Calculated properties

HSE06 run on C13H18N2O3Sn [P-1, no. 2] finished: calculated band gap = 3.03 eV
GW (G0W0@r2SCAN) run on NaNbO7Se2 [Cmc2_1, no. 36] finished: calculated least direct gap = 4.88 eV, quasiparticle weight at valence top = 0.76, quasiparticle weight at conduction bottom = 0.78, calculated band gap with spin-orbit coupling = 4.87 eV, calculated least direct gap with spin-orbit coupling = 4.87 eV
r2SCAN+rVV10 run on ordered Sr0.5Ca0.5SnP [P4mm, no. 99] finished: energy of formation = -0.87 eV/atom
r2SCAN run on Ni7Ti [Fm-3m, no. 225] finished: colour CIELAB (L*) = 83, colour CIELAB (a*) = -1, colour CIELAB (b*) = 0.00, colour CIELAB (C*) = 1